DFT results

According to DD-PBE0 on HSE06 geometries, an O substitutional on As adjacent to a S substitutional on As in gallium arsenide (GaAs) (charge +1, spin 1/2, about Cs symmetry, nucleus: As with 4 Ga at 2.43 to 2.46 Å, 6.19 Å from the atom with the most spin) (remark: this charge is never the stable one) has an eQV_zz/h at the ⁷⁵As nucleus of 20.2 MHz and a net unpaired spin inside the atomic Voronoi polyhedron of 0.012 electrons.